First-principles data

Within LC-ωPBE-D3(BJ)/SMD//B3LYP-D4, the aqueous cleavage of the Ge-Si bond of Ge(SiH3)(OH)2-SiH3 (a cluster model of SiGe) by two HF (3 further explicit waters, etchant at 1 mol/L, its parts already together, direct path with no adduct) (remark: this method missed its lab check) is found to have a relative Gibbs energy of the pre-reactive complex (25 °C, separated reactants as zero) of 19.1 kJ/mol, a free energy of TS1 (forming Ge-F, breaking Ge-Si) relative to isolated reactants at 25 °C of 166.7 kJ/mol, a G(intermediate) − G(separated reactants) at 25 °C (bond broken, new group on the center) of 158.3 kJ/mol and a product-complex free energy at 25 °C, referenced to the free reactants of -3.2 kJ/mol.